Computed values

harmonic transition-state theory on rev-vdW-DF2 run on decomposition of adsorbed Ir(acac)3 to adsorbed Ir(acac)2 and adsorbed acetylacetonate on the iridium (111) surface precovered with 11.2 aluminum atoms per square nanometer, 1.61 nm² cell, acac: acetylacetonate (remark: this method missed its lab check on clean surfaces' barriers; the surface itself rearranges; the layer rearranges into a higher form than its reference, and a lower one may exist; the search may have missed a lower arrangement of the layer; DFT didn't follow the whole path; may be too fast, as any rise to the separated fragments isn't counted) finished: log10 of the forward rate constant in s⁻¹ (200 °C) = 8.9, log10 of the forward rate constant in s⁻¹ (300 °C) = 9.7, log10 of the forward rate constant in s⁻¹ (400 °C) = 10.2, log10 of the reaction probability per collision from the gas (300 °C) = 0.0